First-principles data

When monoclinic O6RhSr2Y(1 0 -1) surface (P2_1/c) (top layer O, then O and O) is calculated with r2SCAN, the Δz of surface O (positive away from the slab center) is -0.37 Å.
We ran HSE06 on a (0 1 0)-oriented surface of orthorhombic KNH2SO3 (potassium sulphamate) (Pbcm) (top layer 2 O, then 2 H, from the bulk band edges) and found that its E_vac − E_VBM is 8.29 eV.
When a self-trapped electron in triclinic OSe3Te (P1) is calculated with r2SCAN+rVV10, the E_trap is 0.30 eV, the energy level below the conduction band minimum is 0.84 eV and the strain energy of the distorted lattice is 0.54 eV.
We ran r2SCAN+rVV10 with HSE06 band edges on a Li-on-Mg substitution in tetragonal ordered Mg0.25Cd0.5Zn0.25Te (I-4) (Δμ at the growth limit of lowest defect ΔHf) and found that its formation energy with the Fermi level at midgap is 0.12 eV.
We ran r2SCAN+rVV10 with HSE06 band edges on a vacant Hg site in orthorhombic BaHgSe2 (Pmc2_1) (2b site (0.5, 0.14, 0.51)) and found that its transition level (2+/-) above Ev is 0.53 eV, its transition level (2+/-) below Ec is 1.04 eV, its double acceptor level (-/2-) above Ev is 0.77 eV and its double acceptor level (-/2-) below Ec is 0.79 eV.
When a H interstitial in orthorhombic SrO2 (strontium peroxide) (Pnma) (in equilibrium with the competing phases the host would decompose into) is calculated with r2SCAN with HSE06 band edges (remark: further charges may be stable), the E_form at the VBM (q = +1) is 0.77 eV, the E_form at the VBM (q = 0) is 0.60 eV and the E_form at the VBM (q = -1) is 2.11 eV.
We ran r2SCAN on monoclinic F8RhSr2(0 1 0) surface (C2/m) (top layer 2 F, then Sr2RhF4, from the bulk band edges) and found that its EA is 6.68 eV.
We ran HSE06 on tetragonal Se5SnSr4(1 1 0) surface (I4) (top layer SrSe, then SrSe, SrSe and SrSe, from the bulk band edges) and found that its EA is 1.82 eV.
When a La-on-Ca substitution in tetragonal ordered Sr0.8Ca0.2O (I4/m) is calculated with r2SCAN with HSE06 band edges (remark: further charges may be stable), the donor level (+/0) above Ev is 4.87 eV and the donor level (+/0) below Ec is 0.02 eV.
We ran r2SCAN with HSE06 band edges on interstitial H in Cu2BeSiSe4 (I-42m) (in the growth that favours it most) and found that its formation energy with the Fermi level at midgap is 1.62 eV.
When tetragonal NdP2Ru2(0 0 1) surface (I4/mmm) (top layer a half-occupied layer of Nd, then P) is calculated with r2SCAN, the Δz of surface Nd (positive away from the slab center) is -0.40 Å.
We ran r2SCAN on a silicon–nitrogen divacancy in sinoite (disilicon dinitride oxide) (remark: v_N–v_Si can rearrange into a lower defect; v_N can rearrange into a lower defect; a lower state of v_Si(+1) may be missing; v_Si can rearrange into a lower defect) and found that its E_bind (Va_N^+ + Va_Si^+ -> (Va_N-Va_Si)^2+, positive if bound) is 2.11 eV.
We ran r2SCAN on triclinic CuZrF6 (copper(II) hexafluorozirconate) (P-1) and found that its E_above_hull is 44 meV per atom, its cohesive energy of the solid is 5.03 eV atom⁻¹ and its ρ is 3.90 g/cc.
We ran r2SCAN with HSE06 band edges on interstitial Mg in Mg2Pt3O8 (C2/m) (remark: further charges may be stable) and found that its double donor level (2+/+) above Ev is 1.38 eV and its double donor level (2+/+) below Ec is 1.66 eV.
When tetragonal AsNbSi(0 0 1) surface (P4/nmm) (top layer As, then Nb) is calculated with r2SCAN, the work function φ is 5.16 eV.
We ran r2SCAN+rVV10 with HSE06 band edges on Mg on Sc's site in YScSe3 (C2/m) (site 2d at 0 0.5 0.5, in the growth that favours it most) and found that its E_form at the VBM (q = 0) is 0.92 eV and its E_form at the VBM (q = -1) is 0.93 eV.
We ran r2SCAN+rVV10 with HSE06 band edges on Hf on Y's site in Y2Te3 (R-3m) (remark: further charges may be stable) and found that its number of unpaired electrons per defect of charge +1 is 0.00 and its number of unpaired electrons per defect of charge 0 is 1.
When a Mg antisite on the Cu site in tetragonal Cu2MgSnTe4 (I-4) (multiplicity 2, Wyckoff letter c, fractional position 0, 0.5, 0.25) is calculated with HSE06, the donor level (+/0) above Ev is 0.69 eV and the donor level (+/0) below Ec is 0.02 eV.
When the (001) surface of MnIn2Zr2S6 (C2/m) (ending in half a plane of In over 3 S, from the bulk band edges) is calculated with HSE06, the EA is 3.43 eV.
When orthorhombic BaCu2S2(2 1 0) surface (Pnma) (top layer S, then S and Ba) is calculated with r2SCAN, the directionally averaged tensile surface stress is 0.2 N/m.
When a Sn-on-In substitution in cubic CaIn2O4 (calcium indate) (Fd-3m) (Δμ at the growth limit of lowest defect ΔHf) is calculated with r2SCAN with HSE06 band edges, the E_form at the VBM (q = +1) is -2.80 eV and the E_form at the VBM (q = 0) is 0.71 eV.
When beta-niobium oxynitride(1 0 0) surface (top layer O, then Nb) is calculated with r2SCAN, the ESS − EV (filled surface states) is 0.16 eV and the directionally averaged tensile surface stress is 0.5 N/m.
When a pair made of a vacant Si site and a B-on-Ge substitution in zinc blende Si0.5Ge0.5 (ordered alloy) is calculated with HSE06, the donor level (+/0) above Ev is 0.14 eV, the donor level (+/0) below Ec is 0.95 eV, the acceptor level (0/-) above Ev is 0.42 eV, the acceptor level (0/-) below Ec is 0.67 eV, the double acceptor level (-/2-) above Ev is 0.86 eV and the double acceptor level (-/2-) below Ec is 0.23 eV.
We ran r2SCAN+rVV10 with HSE06 band edges on a vacant Sb site in rhombohedral AlSbTeZn (R3m) (remark: further charges may be stable) and found that its transition level (-/3-) above Ev is 1.34 eV and its transition level (-/3-) below Ec is 0.71 eV.
We ran r2SCAN on trigonal AuBi2Ni(10-11) surface (P-3m1) (top layer a half-occupied layer of Ni, then Bi) and found that its Δz of surface Ni (positive away from the slab center) is -0.79 Å.
When a pair made of a Ca-on-Al substitution and a C-on-Al substitution in α-aluminum oxide (R-3c) is calculated with r2SCAN (remark: C_Al–Ca_Al(-4) has rearranged away from the named sites; the host may rearrange around C_Al–Ca_Al(-4); C_Al–Ca_Al(-4) may not be converged), the transition level (3-/4-) above Ev is 6.30 eV.
When trigonal AlBaHSi(10-10) surface (P3m1) (top layer AlH, then Si, from the bulk band edges) is calculated with r2SCAN, the EA is 4.73 eV.
We ran r2SCAN+rVV10 on trigonal Ba2CaTe3(10-12) surface (P-3m1) (top layer Ba2CaTe3, then Ba2CaTe3) and found that its E_surf is 0.39 J m⁻².
We ran r2SCAN on a learned potential's paths on Ag vacancy hopping in orthorhombic Ag5AlPd2 (Pbam) (path: the easiest) and found that its migration energy is 0.33 eV.
We ran r2SCAN with HSE06 band edges on a Co-on-Mg substitution in tetragonal FMgSbSr (P4/nmm) (Δμ at the growth limit of lowest defect ΔHf) (remark: further charges may be stable) and found that its formation energy with the Fermi level at midgap is 0.69 eV.
When cubic Fe2Zn20Zr(1 0 0) surface (Fd-3m) (top layer a half-occupied layer of Fe2Zn2, then Zn) is calculated with r2SCAN, the E_surf is 1.41 J m⁻².
We ran r2SCAN with HSE06 band edges on a vacant O site in X1-lanthanum oxyorthosilicate (atomic position 4e: 0.11, 0.13, 0.95) (remark: further charges may be stable) and found that its ZPL (h⁺ capture at q = +1) is 3.62 eV, its lattice reorganization energy λ (h⁺ capture, initial q = +1) is 0.96 eV, its average phonon energy for hole capture in charge state +1 is 45 meV, its lower bound on the electron–phonon coupling strength (Huang–Rhys S) for hole capture at defect charge +1 is 21.4, its classical activation barrier to radiationless hole capture at a centre of charge +1 is 1.82 eV and its free-to-bound emission peak (radiative hole capture, initial q = +1) is 2.65 eV.